First-principles data

At the HSE06 on r²SCAN geometries level, an O atom (bonded to 2 In and 1 Ga; 3.80 Å from the defect) at an O vacancy (charge 0; the missing O was bonded to 2 In and 1 Zn; nearest metals In at 1.7 Å, In at 2.0 Å, Zn at 2.6 Å, Ga at 3.4 Å and Ga at 3.7 Å) in InGaZnO₄ (amorphous) (remark: such values missed their lab check; a learned potential made the glass) shows a ¹⁷O quadrupole coupling C_Q (eQV_zz/h) of 3.58 MHz.